DFT results

With DFT-r2SCAN, we obtain for HfMoZrCN₂ (space group Cmcm) (at 4 GPa) a lattice constant a of 4.507 Å, a lattice constant b of 13.50 Å, a lattice constant c of 4.487 Å, a density of 9.867 g/cm³, a mean distance to the nearest neighbour of 2.204 Å and a shortest distance from N to its first shell of neighbours of 2.213 Å.

With DFT-r2SCAN, we obtain for MgV₂S₆ (space group C2/m) a lowest optical phonon at the zone centre (negative if imaginary) of 86.65 cm⁻¹.

With DFT-r2SCAN, we obtain for BaSe₂S (space group P4̄2₁m) (-2% uniaxial strain along [100]) a volume of 28.0 Å³/atom.

Calculations on Ir₂Ni (space group P3̄m1) with r2SCAN+rVV10 yield a net magnetic moment of 0.19 μB/atom.

With PBEsol+U, we obtain for CsLiMnTe₂ (space group I4̄m2) (-1.6% biaxial strain in the (001) plane) (remark: not the ground state) a calculated band gap of 1.51 eV.

With HSE12, we obtain for HfGe₂TiO₈ (space group Imm2) a calculated smallest direct gap of 3.970 eV.

Calculations on InAl₃P₂Sb₂ (space group P3m1) with DFT-PBEsol yield a calculated smallest direct gap of 0.294 eV.

With AM05, we obtain for Nb₃Al₃Si₂C₄ (space group P3̄m1) a volume of 12.3 Å³/atom.

Calculations on Ba₂CdWO₆ (space group I4/m) with DFT-PBEsol yield a long-wavelength refractive index (mean over directions) of 2.215 and a birefringence (extraordinary less ordinary index) of 0.013.

Calculations on NbCu₃ (space group Pm3̄m) with DFT-HSE06 yield a formation energy of 0.46 eV/atom.

Calculations on Tl3BiTe4 (space group I4/mmm) with PET-OMat-S (machine-learned potential) yield a lowest optical phonon at the zone centre (negative if imaginary) of -53.15 cm⁻¹.

Calculations on Y₆Sb₃TeSe₂ (space group C2/m) with DFT-r2SCAN yield a density of 5.880 g/cm³, a mean distance to the nearest neighbour of 2.980 Å, a lattice constant a of 13.55 Å, a lattice constant b of 6.066 Å, a lattice constant c of 8.574 Å and a β of the conventional cell of 108.3 °.

Calculations on In₂SnTe (space group I4̄2d) with DFT-PBEsol yield a shear modulus (Hill average) of 15.58 GPa, a Young's modulus (Hill average) of 40.82 GPa, an elastic constant C11 of 48.46 GPa, an elastic constant C12 of 29.98 GPa, an elastic constant C13 of 28.68 GPa and an elastic constant C33 of 50.68 GPa.

With rVV10, we obtain for Hf₂Te₂SeS₇ (space group P1) a formation energy of -0.83 eV/atom.

Calculations on MnSeF (space group P3m1) with rVV10 yield a volume of 17.8 Å³/atom.

Calculations on CdTe (space group P4₂/mnm) with GLLB-SC yield a calculated smallest direct gap of 1.521 eV. When CdTe (β, F-43m) is measured, the band gap is 1.44 eV (300 K).

With DFT-r2SCAN, we obtain for NaLi₂Fe₃O₆ (space group C2/m) a calculated band gap of 0.77 eV.

Calculations on Cd₃Sc₃P₃SeS₂ (space group Cm) with PET-OMat-S (machine-learned potential) yield a formation energy of -0.84 eV/atom.

Calculations on InGa₄PSb₄ (space group I4̄) with DFT-PBEsol yield a calculated smallest direct gap of 0.147 eV.

With OFR2, we obtain for MgZn₅S₃Se₃ (space group P3m1) (-1.2% biaxial strain in the (0001) plane) a volume of 21.0 Å³/atom.

With DFT-HSE06, we obtain for Ti₃Zn₂Al (space group Cmmm) a calculated band gap of 0.00 eV.

Calculations on Ir₄Ni (space group R3̄m) with BEEF-vdW yield a volume of 14.0 Å³/atom.

With PET-MAD-S 1.6 (machine-learned potential), we obtain for CdLaZnIn₂ (space group I4̄m2) a bulk modulus of 68 GPa.

Calculations on HfRhSi2 (space group Pmn21) with TM yield a density of states within about 0.2 eV of the Fermi level of 0.379 states/eV per atom.